{"compound": "C", "space_group": "Fd-3m", "system": "Ce on C's site, charge +2", "method": "DFT-r2SCAN", "d_NN(Ce–C) [Å]": 1.86, "bond-stretching force constant k between Ce and its nearest C neighbor [eV/Å²]": 28.5, "distance from Ce to each of its 2nd to 4th closest C neighbours [Å]": 2.02, "bond-stretching force constant between cerium and each of its 2nd to 4th closest carbon atoms [eV/Å²]": 21.9}